Computed values

| Compound | Space group | Case | Functional | Magnetic moment [Bohr magnetons per atom] |
|---|---|---|---|---|
| ZnMnAsO | P4/nmm | spins up-down-up-down | r²SCAN | 0.00 |
| Ce3Co2Zn2 | C2/m | on the lattice of La3Co2Zn2 | GGA-PBEsol | 0.11 |